| Formula | Space group | System | Method | Remark | Largest local magnetic moment (spin contribution) [μB] | expt. |
|---|---|---|---|---|---|---|
| FeLiO2 | #186 | +1.5% equibiaxial strain in (0001) | r2SCAN | not the ground state | 4.096 | unstrained FeLiO2 (tetragonal, I41/amd): ordered moment 4.5 μB (for Fe, 77 K) |